Simulation summary

## PtPdGe in P4/nmm
SCAN results
density of electronic states g(E) within roughly 0.4 eV on either side of the Fermi level: 0.185 states/eV per atom

## A15 Nb3Pt
PBEsol results
density of electronic states g(E) within roughly 0.4 eV on either side of the Fermi level: 1.083 states/eV per atom

## ordered Mn2CoSn0.5Si0.5 in P-4m2, 1:1 superlattice
LDA results
density of electronic states g(E) within roughly 0.4 eV on either side of the Fermi level: 0.932 states/eV per atom
spin polarisation in the vicinity of the Fermi level: 35.31 %
largest local magnetic moment (spin contribution): 2.816 μ_B

## CaPdAlSi in R3m
vdW-DF3-opt1 results
density of electronic states g(E) within roughly 0.4 eV on either side of the Fermi level: 0.453 states/eV per atom

## Mg2YSi2 in I4/mmm
PBEsol results
density of electronic states g(E) within roughly 0.4 eV on either side of the Fermi level: 0.408 states/eV per atom

## ordered Hf0.5Zr0.5NiSiGe in Pmm2, 1:1 superlattice
MS1 results
density of electronic states g(E) within roughly 0.4 eV on either side of the Fermi level: 0.605 states/eV per atom

## CdAlPd2 in Fm-3m
optB86b-vdW results
density of electronic states g(E) within roughly 0.4 eV on either side of the Fermi level: 0.373 states/eV per atom

## MgNb2C in R-3m
HSE06 results
density of electronic states g(E) within roughly 0.4 eV on either side of the Fermi level: 0.449 states/eV per atom

## Sc3Cu2 in P-3m1
r²SCAN+SOC results
density of electronic states g(E) within roughly 0.4 eV on either side of the Fermi level: 0.837 states/eV per atom

## CoNiSi2 in Pmm2, 3:3 superlattice
HSE06 results
density of electronic states g(E) within roughly 0.4 eV on either side of the Fermi level: 0.142 states/eV per atom
spin polarisation in the vicinity of the Fermi level: -15.35 %
largest local magnetic moment (spin contribution): 0.803 μ_B

## YTaN2 in P63/mmc
AM05 results
density of electronic states g(E) within roughly 0.4 eV on either side of the Fermi level: 0.052 states/eV per atom

## marcasite-type RuN2
LAK results
density of electronic states g(E) within roughly 0.4 eV on either side of the Fermi level: 0.415 states/eV per atom

## ordered Hf0.5Ti0.5W2N in P21/m, 2:2 superlattice
PBEsol results
density of electronic states g(E) within roughly 0.4 eV on either side of the Fermi level: 0.581 states/eV per atom

## Co4Al4GaGe in P-3m1, 2:2 superlattice
LDA results
density of electronic states g(E) within roughly 0.4 eV on either side of the Fermi level: 0.675 states/eV per atom

## Ba2Sr3Pt in Immm
MS-PBEl results
density of electronic states g(E) within roughly 0.4 eV on either side of the Fermi level: 0.983 states/eV per atom

## CrMoB in P4/mbm, 1:1 superlattice
PBEsol results
density of electronic states g(E) within roughly 0.4 eV on either side of the Fermi level: 0.751 states/eV per atom
G_H: 175.1 GPa
E_VRH: 441.2 GPa
Poisson's ratio ν_H in the Hill approximation: 0.260
longitudinal acoustic velocity (polycrystalline average): 8.057 km s⁻¹
polycrystalline shear wave velocity: 4.589 km s⁻¹

## WMoRuRh in P4/mmm, 2:2 superlattice
LDA results
density of electronic states g(E) within roughly 0.4 eV on either side of the Fermi level: 0.819 states/eV per atom

## W2B3 in Cmcm
PBEsol results
density of electronic states g(E) within roughly 0.4 eV on either side of the Fermi level: 0.389 states/eV per atom

## PdRhAl4 in P4/mmm, 1 + 1 superlattice
WC results
density of electronic states g(E) within roughly 0.4 eV on either side of the Fermi level: 0.448 states/eV per atom

## SrAu2Sn2 in P4/nmm
OFR2 results
density of electronic states g(E) within roughly 0.4 eV on either side of the Fermi level: 0.422 states/eV per atom

## Ag2AuSn in P3m1
TPSS results
density of electronic states g(E) within roughly 0.4 eV on either side of the Fermi level: 0.315 states/eV per atom

## NbVRu4Zn2 in P4/mmm, 1:1 superlattice
MS-PBEl results
density of electronic states g(E) within roughly 0.4 eV on either side of the Fermi level: 0.615 states/eV per atom

## Ga2SnBi2 in I4/mmm
vdW-DF-cx results
density of electronic states g(E) within roughly 0.4 eV on either side of the Fermi level: 0.494 states/eV per atom

## Sn3Te in P4/mmm
r²SCAN results
remark: doubtful
density of electronic states g(E) within roughly 0.4 eV on either side of the Fermi level: 0.431 states/eV per atom